First-principles data

With transition-state theory on r2SCAN+rVV10, we obtain for the reaction O-H* + MoCl5 → O-MoCl4* + HCl at a full inhibitor layer of 1,3-diisopropylimidazol-2-ylidene (bound by IiPr + H* → C9H17N2*; 0.7 per nm²) on amorphous SiO₂ with 4.1 OH/nm² (surface cell area 1.45 nm², p = 10 Pa) (remark: not checked against measurements; an unconfirmed saddle; one patch of a glass that a learned potential made; the slab has a lower form; with estimated vibrations) a log10 of net reaction events per site per second at 250 °C, disregarding competing reactions of -5.2, a log10 of net reaction events per site per second at 400 °C, disregarding competing reactions of -1.1 and a log10 of net reaction events per site per second at 550 °C, disregarding competing reactions of 0.8.
Calculations on the reaction O-[C4H12NSi]* + Hf(OtBu)4 → O-Hf(OtBu)3* + [C4H12NSi]OtBu (Hf(OtBu)4 = tetrakis(tert-butoxo)hafnium) at a full inhibitor layer of bis(dimethylamino)dimethylsilane (bound by SiMe2(NMe2)2 + H* → SiC4H12N* + C2H7N; 1.7 per nm²) on amorphous HfO₂ with 6.7 OH/nm² (surface cell area 1.19 nm², p = 10 Pa) with transition-state theory on rev-vdW-DF2//r2SCAN+rVV10 (remark: not checked against measurements; crowded by its periodic images; from a constrained structure, not a true saddle; one patch of a glass that a learned potential made; the separated products may be too high; with estimated vibrations) yield a log10 of net reaction events per site per second at 150 °C, disregarding competing reactions of -25.0, a log10 of net reaction events per site per second at 250 °C, disregarding competing reactions of -21.0 and a log10 of net reaction events per site per second at 350 °C, disregarding competing reactions of -18.3.
Calculations on the reaction Hf(NMe2)4 → Hf(NMe2)3* + NMe2* (Hf(NMe2)4 = tetrakis(dimethylamido)hafnium) at a full inhibitor layer of ethanethiol (bound by EtSH → C2H5S* + ½ H2; 6.1 per nm²), less one molecule per cell, on bare W(110) slab (surface cell area 1.48 nm², p = 10 Pa) with transition-state theory on rev-vdW-DF2//r2SCAN+rVV10 (remark: not checked against measurements; an unconfirmed saddle; the product can fall back, so it assumes a further step that takes 1 s; with estimated vibrations) yield a log10 of net reaction events per site per second at 150 °C, disregarding competing reactions of -29.1, a log10 of net reaction events per site per second at 250 °C, disregarding competing reactions of -27.3 and a log10 of net reaction events per site per second at 350 °C, disregarding competing reactions of -26.1.
Calculations on the reaction O-H* + Mo(PhEt)2 → O-Mo(PhEt)(PhEt·H)* (Mo(PhEt)2 = bis(ethylbenzene)molybdenum) at a full inhibitor layer of acetic acid (bound by AcOH + OH* → C2H3O2* + H2O; 5.4 per nm²) on amorphous Al₂O₃ with 7.2 OH/nm² (surface cell area 1.11 nm², p = 10 Pa) with transition-state theory on HSE06-D3(BJ)//r2SCAN+rVV10 (remark: not checked against measurements; a spectator ligand has slipped on or left its metal; an unconfirmed saddle; one patch of a glass that a learned potential made; the product can fall back, so it assumes a further step that takes 1 s; the reference layer relaxed to a lower form; the slab has a lower form; with estimated vibrations) yield a log10 of net reaction events per site per second at 150 °C, disregarding competing reactions of -55.7, a log10 of net reaction events per site per second at 250 °C, disregarding competing reactions of -45.5 and a log10 of net reaction events per site per second at 350 °C, disregarding competing reactions of -39.5.
Calculations on the reaction [C5H7O2]* + Ru(C6H6)(chd) → [C5H7O2]Ru(C6H6)* + chd (Ru(C6H6)(chd) = (benzene)(1,3-cyclohexadiene)ruthenium) at a full inhibitor layer of acetylacetone (enol) (bound by Hacac + NH2* → C5H7O2* + NH3; 3.4 per nm²), less one molecule per cell, on NH₂/NH-terminated amorphous Si₃N₄ (4.3 NH₂/nm², 4.3 NH/nm²) (surface cell area 1.16 nm², p = 10 Pa) with transition-state theory on rev-vdW-DF2//r2SCAN+rVV10 (remark: not checked against measurements; from a constrained structure, not a true saddle; its edge-sharing tetrahedra may be unusually reactive; one patch of a glass that a learned potential made; the slab has a lower form; the true top may be higher; with estimated vibrations) yield a log10 of net reaction events per site per second at 150 °C, disregarding competing reactions of -25.4, a log10 of net reaction events per site per second at 250 °C, disregarding competing reactions of -20.7 and a log10 of net reaction events per site per second at 350 °C, disregarding competing reactions of -17.5.
Calculations on the reaction SiH3(NSi2H6) → SiH3* + NSi2H6* on bare Cu(111) slab (surface cell area 0.88 nm², p = 10 Pa) with transition-state theory on optB88-vdW//r2SCAN+rVV10 (remark: r2SCAN+rVV10 missed its lab check on sticking probabilities; the product can fall back, so it assumes a further step that takes 1 s; with estimated vibrations) yield a log10 of net reaction events per site per second at 150 °C, disregarding competing reactions of -14.6, a log10 of net reaction events per site per second at 250 °C, disregarding competing reactions of -14.7, a log10 of net reaction events per site per second at 350 °C, disregarding competing reactions of -14.8 and a log10 of net reaction events per site per second at 450 °C, disregarding competing reactions of -14.8.
Calculations on the reaction Mo(C6H6)2 → C12H11Mo* + H* (by C-H scission, on the surface's metal atoms) at a full inhibitor layer of aniline (bound by aniline → C6H6N* + ½ H2; 4.5 per nm²) on bare TiN(100) (1.78 nm² cell, gas at 10 Pa) with transition-state theory on rev-vdW-DF2//r2SCAN+rVV10 (remark: not checked against measurements; a spectator ligand has slipped on or left its metal; a structure isn't fully relaxed; assumes that the H is carried off; other bonds change too; with estimated vibrations) yield a log10 of net reaction events per site per second at 150 °C, disregarding competing reactions of -45.1, a log10 of net reaction events per site per second at 250 °C, disregarding competing reactions of -36.5 and a log10 of net reaction events per site per second at 350 °C, disregarding competing reactions of -30.6.
Calculations on the reaction [C4H9S]* + Hf(OtBu)4 → OtBu* + [C4H9S]Hf(OtBu)3 (Hf(OtBu)4 = tetrakis(tert-butoxo)hafnium) at a full inhibitor layer of butanethiol (bound by BuSH → C4H9S* + ½ H2; 5.7 per nm²) on bare Ru(0001) slab (surface cell area 1.57 nm², p = 10 Pa) with transition-state theory on rev-vdW-DF2//r2SCAN+rVV10 (remark: not checked against measurements; a surface atom is drawn up, over an unknown barrier; an inhibitor lifts off the surface, over an unknown barrier; from a constrained structure, not a true saddle; the final products' energy is unknown; with estimated vibrations) yield a log10 of net reaction events per site per second at 150 °C, disregarding competing reactions of -97.7, a log10 of net reaction events per site per second at 250 °C, disregarding competing reactions of -80.0 and a log10 of net reaction events per site per second at 350 °C, disregarding competing reactions of -68.0.